Calculated properties

In experiments on unstrained CdSe (P63mc), the zone-centre TO phonon is 165 cm⁻¹. r2SCAN gives CdSe (space group Fm-3m) (+2% biaxial strain in the (001) plane) (remark: without LO-TO splitting) a highest Γ-point phonon frequency of 116 1/cm.

PBEsol gives BaZn2SiGe (space group Imm2, #44) (remark: without LO-TO splitting) a highest Γ-point phonon frequency of 258 1/cm.

r2SCAN predicts that Sc2TiZnC (space group P4/mmm) (remark: without LO-TO splitting) has a highest Γ-point phonon frequency of 550 1/cm.

r2SCAN predicts that cadmium mercury sulfide (Cd3Hg2S5) (space group R3m, #160) (remark: without LO-TO splitting) has a highest Γ-point phonon frequency of 293 1/cm.

rVV10+SOC predicts that AuCu I (remark: without LO-TO splitting) has a highest Γ-point phonon frequency of 186 1/cm.

PBEsol predicts that cesium sodium hydride (CsNaH2) (space group R3m, #160) (remark: without LO-TO splitting) has a highest Γ-point phonon frequency of 792 1/cm.

Stillinger-Weber (force field) predicts that mercury zinc telluride (Hg3Zn2Te5) (space group R3m, #160) (remark: without LO-TO splitting) has a highest Γ-point phonon frequency of 267 1/cm.

PET-OMat-S (machine-learned potential) gives iron monoaluminide (space group Imma, #74) (remark: without LO-TO splitting) a highest Γ-point phonon frequency of 371 1/cm.